DFT results

DFT-r2SCAN predicts that Cd4HgO5 in C2/m (+1.2% biaxial strain in the (001) plane) (remark: doubtful: the average over energy may be far from the value at the Fermi level itself, and can even change the other way) has a density of states within about 0.2 eV of the Fermi level of 0.221 states/eV per atom.

MGGAC predicts that BaPt2P in I4_1/amd (+4.5% biaxial strain in the (110) plane) has a density of states within about 0.2 eV of the Fermi level of 0.240 states/eV per atom.

BEEF-vdW predicts that La4Pb2O in I4/mmm (on the lattice of La4Sn2O) (remark: doubtful: the average over energy may be far from the value at the Fermi level itself, and can even change the other way) has a density of states within about 0.2 eV of the Fermi level of 1.284 states/eV per atom.

DFT-r2SCAN predicts that NbAu4 in I4/m has a density of states within about 0.2 eV of the Fermi level of 0.837 states/eV per atom, a shear modulus (Hill average) of 24.18 GPa, a Young's modulus (Hill average) of 69.31 GPa, an elastic constant C11 of 205.5 GPa, an elastic constant C12 of 164.5 GPa and an elastic constant C13 of 155.5 GPa.

DFT-PBEsol predicts that Mo2TiSiC4 in P3m1 has a density of states within about 0.2 eV of the Fermi level of 0.514 states/eV per atom, a shear modulus (Hill average) of 53.55 GPa, a Young's modulus (Hill average) of 148.2 GPa, an elastic constant C11 of 297.4 GPa, an elastic constant C12 of 156.4 GPa and an elastic constant C13 of 166.7 GPa.

DFT-HSE06 predicts that In4PSb3 in R3m has a density of states within about 0.2 eV of the Fermi level of 0.027 states/eV per atom.

DFT-r2SCAN gives NiCo2Ge2 in P4/mbm (at 10 GPa) a density of states within about 0.2 eV of the Fermi level of 0.632 states/eV per atom.

DFT-PBEsol predicts that La3Ni2 in I4/mmm has a density of states within about 0.2 eV of the Fermi level of 1.233 states/eV per atom, a shear modulus (Hill average) of 11.09 GPa, a Young's modulus (Hill average) of 30.62 GPa, an elastic constant C11 of 83.30 GPa, an elastic constant C12 of 41.01 GPa and an elastic constant C13 of 27.20 GPa.

HISS predicts that Ta2Au in C2/m (on the lattice of V2Au) has a density of states within about 0.2 eV of the Fermi level of 0.500 states/eV per atom.

DFT-HSE06 gives Mg2Fe3In in R-3m a density of states within about 0.2 eV of the Fermi level of 0.410 states/eV per atom, a spin polarisation near the Fermi level of -24.85 % and a largest spin moment on one atom of 3.064 μB.

DFT-r2SCAN predicts that CsSnTe2 in I4/mcm has a density of states within about 0.2 eV of the Fermi level of 0.382 states/eV per atom.

AM05 gives MnNiN2 in I-42d a density of states within about 0.2 eV of the Fermi level of 0.725 states/eV per atom.

SCAN predicts that HfPtTe4 in P2/m has a density of states within about 0.2 eV of the Fermi level of 0.275 states/eV per atom.

HSE03 gives Mg3La3Pt2Pd in P-62m a density of states within about 0.2 eV of the Fermi level of 0.658 states/eV per atom.

DFT-PBEsol predicts that CaAl2Sb in P4/mmm has a density of states within about 0.2 eV of the Fermi level of 0.458 states/eV per atom.

DFT-PBEsol predicts that ZrCrNb2C4 in C2/m has a density of states within about 0.2 eV of the Fermi level of 0.381 states/eV per atom, a spin polarisation near the Fermi level of 11.70 % and a largest spin moment on one atom of 1.850 μB.